DFT results

1. orthorhombic Hf0.5Zr0.5O2(100) on amorphous SiO2, Hf atom (bonded to 6 O at 2.10 to 2.20 Å; 2.1 Å from the defect's centre; 3.6 Å into the orthorhombic Hf0.5Zr0.5O2 from the interface) at an O vacancy (charge 0; 4.5 Å into the orthorhombic Hf0.5Zr0.5O2 from the interface) in a stack: HSE06 ΔSCF (remark: atoms' shifts narrowly missed their lab check; one small model of the interface; the alloy is an ordered stand-in; the frozen core made Hf's shifts 21% too large in test molecules) Hf 4f core-level shift vs. the average line in pristine orthorhombic Hf0.5Zr0.5O2 -0.31 eV